We ran ωB97X-D3(BJ) on gaseous H3PO4⁻ (doublet, anion of: phosphoric acid) (remark: the ion is at best metastable) and found that its Hirshfeld group charge of each OH is -0.28 e, its Hirshfeld charge q(P) is 0.28 e, its Hirshfeld partial atomic charge on the oxygen without a bonded hydrogen neighbour is -0.45 e, its Hirshfeld Nα − Nβ for each OH group is 0.25, its P Hirshfeld spin population is 0.25 and its Hirshfeld ρ_spin(O not bonded to H) is 0.01.

When gaseous H3PO4 (name: phosphoric acid) is calculated with ωB97X-D3(BJ), the Hirshfeld group charge of each OH is -0.03 e, the Hirshfeld charge q(P) is 0.53 e and the Hirshfeld partial atomic charge on the oxygen without a bonded hydrogen neighbour is -0.44 e.